Simulation summary

formula & case & method & remark & result \\
\hline
clean TiN(100) & trimethylindium adsorbed on a full inhibitor layer of butanethiol (bound by BuSH → C4H9S* + ½ H2; 5.6 per nm²), 1.78 nm² supercell & transition-state theory on r2SCAN+rVV10 & not checked against measurements; its electronic state is in doubt; the reference layer relaxed to a lower form; with estimated vibrations & log10 of the first-order rate constant for molecular desorption in s⁻¹ at 150 °C 12.7 \\
non-crystalline SiO₂ with an areal fluorine density of 4.1 atoms nm⁻² & tetrakis(ethylmethylamido)hafnium adsorbed, 1.45 nm² supercell & transition-state theory on rev-vdW-DF2//r2SCAN+rVV10 & not checked against measurements; one patch of a glass that a learned potential made; the slab has a lower form & log10 of the first-order rate constant for molecular desorption in s⁻¹ at 150 °C 11.0 \\
amorphous HfO₂ with 6.7 OH per 100 Å² of surface & (cyclopentadienyl)tris(dimethylamido)hafnium adsorbed on a full inhibitor layer of 1,3-dimethylimidazol-2-ylidene (bound by IMe + H* → C5H9N2*; 0.8 per nm²), 1.19 nm² supercell & transition-state theory on rev-vdW-DF2//r2SCAN+rVV10 & not checked against measurements; it binds more strongly between the inhibitors; one patch of a glass that a learned potential made; with estimated vibrations & log10 of the first-order rate constant for molecular desorption in s⁻¹ at 150 °C 11.4 \\
clean Cu(100) & bis(ethylcyclopentadienyl)ruthenium adsorbed on a full inhibitor layer of butanethiol (bound by BuSH → C4H9S* + ½ H2; 5.9 per nm²), less one molecule per cell,, 1.01 nm² supercell & transition-state theory on rev-vdW-DF2//r2SCAN+rVV10 & not checked against measurements; crowded by its periodic images; the reference layer relaxed to a lower form; with estimated vibrations & log10 of the first-order rate constant for molecular desorption in s⁻¹ at 150 °C 12.0 \\
Mo native oxide, modeled as a-MoO₃ with 4.1 OH/nm² & H2 adsorbed on a full inhibitor layer of aniline (bound by aniline + OH* → C6H6N* + H2O; 2.7 per nm²), 1.46 nm² supercell & transition-state theory on HSE06-D3(BJ)//r2SCAN+rVV10 & r2SCAN+rVV10 missed its lab check on layers' densities and losses; one patch of a glass that a learned potential made & log10 of the first-order rate constant for molecular desorption in s⁻¹ at 150 °C 12.2; log10 of the first-order rate constant for molecular desorption in s⁻¹ at 250 °C 12.2; log10 of the first-order rate constant for molecular desorption in s⁻¹ at 350 °C 12.2; log10 of the first-order rate constant for molecular desorption in s⁻¹ at 450 °C 12.2 \\
clean W(110) & (diisopropylamino)silane adsorbed on a full inhibitor layer of butanethiol (bound by BuSH → C4H9S* + ½ H2; 6.1 per nm²), less one molecule per cell,, 1.48 nm² supercell & transition-state theory on optB88-vdW//r2SCAN+rVV10 & not checked against measurements; the reference layer relaxed to a lower form; with estimated vibrations & log10 of the first-order rate constant for molecular desorption in s⁻¹ at 150 °C 10.8; log10 of the first-order rate constant for molecular desorption in s⁻¹ at 250 °C 12.1; log10 of the first-order rate constant for molecular desorption in s⁻¹ at 350 °C 13.0 \\
clean Ru(0001) & tetrakis(dimethylamido)hafnium adsorbed on a full inhibitor layer of diethyl disulfide (bound by Et2S2 → 2 C2H5S*; 2.5 per nm²), 1.57 nm² supercell & transition-state theory on r2SCAN+rVV10 & not checked against measurements; with estimated vibrations & log10 of the first-order rate constant for molecular desorption in s⁻¹ at 150 °C 12.2 \\
H-passivated 4H-SiC(0001) with one H atom per top-layer Si & tetrakis(tert-butoxo)hafnium adsorbed, 1.56 nm² supercell & transition-state theory on rev-vdW-DF2//r2SCAN+rVV10 & not checked against measurements; on the hexagonally stacked one of this polytype's two terraces & log10 of the first-order rate constant for molecular desorption in s⁻¹ at 150 °C 12.1 \\